Simulation summary

transition-state theory on optB88-vdW//r2SCAN+rVV10 gives the reaction Ru(dmbd)(CO)3 → Ru(dmbd)(CO)3* (between the inhibitors; Ru(dmbd)(CO)3 = tricarbonyl(2,3-dimethylbutadiene)ruthenium) at a full inhibitor layer of aniline (bound by aniline → C6H6N* + ½ H2; 1.9 per nm²) on clean ruthenium (0001) surface (10 Pa gas pressure, 1.57 nm² cell) (remark: not checked against measurements; from a constrained structure, not a true saddle; the top may be a constrained point on the way into the layer; with estimated vibrations) a log k (base 10, k in s⁻¹) for the surface reaction from the adsorbed state at 250 °C of 7.6.

transition-state theory on ωB97M-V//r2SCAN+rVV10 predicts that the reaction [C2H3O2]* + HfCp(NMe2)3 → NMe2* + [C2H3O2]Hf(C5H5)(NMe2)2 (HfCp(NMe2)3 = (cyclopentadienyl)tris(dimethylamido)hafnium) at a full inhibitor layer of acetic acid (bound by AcOH + NH2* → C2H3O2* + NH3; 4.3 per nm²), less one molecule per cell, on a-Si3N4 surface bearing 4.3 NH2 groups and 4.3 NH groups per nm² (10 Pa gas pressure, 1.16 nm² cell) (remark: not checked against measurements; from a constrained structure, not a true saddle; its edge-sharing tetrahedra may be unusually reactive; one patch of a glass that a learned potential made; the slab has a lower form; with estimated vibrations) has a log k (base 10, k in s⁻¹) for the surface reaction from the adsorbed state at 250 °C of -4.8.

transition-state theory on rev-vdW-DF2//r2SCAN+rVV10 predicts that the reaction [S]* + Mo(NtBu)2(NMe2)2 → NMe2* + [S]Mo(NtBu)2(NMe2)* (Mo(NtBu)2(NMe2)2 = bis(tert-butylimido)bis(dimethylamido)molybdenum) at a full inhibitor layer of butanethiol (bound by BuSH → C4H9* + S* + ½ H2; 2.7 per nm²) on bare W(110) (1.48 nm² cell, gas at 10 Pa) (remark: not checked against measurements; an unconfirmed saddle; with estimated vibrations) has a log k (base 10, k in s⁻¹) for the surface reaction from the adsorbed state at 250 °C of -6.6.

transition-state theory on ωB97M-V//r2SCAN+rVV10 gives the reaction O-H* + RuCpEt(CO)2 → O-Ru(C5H5)(CO)2* + C2H6 (RuCpEt(CO)2 = dicarbonyl(cyclopentadienyl)(ethyl)ruthenium) at a full inhibitor layer of (dimethylamino)trimethylsilane (bound by SiMe3(NMe2) + H* → SiC3H9* + C2H7N; 2.8 per nm²), less one molecule per cell, on amorphous SiO2 surface bearing 4.1 OH groups per nm² (10 Pa gas pressure, 1.45 nm² cell) (remark: not checked against measurements; a spectator ligand has slipped on or left its metal; one patch of a glass that a learned potential made; the slab has a lower form; with estimated vibrations) a log k (base 10, k in s⁻¹) for the surface reaction from the adsorbed state at 250 °C of -14.6.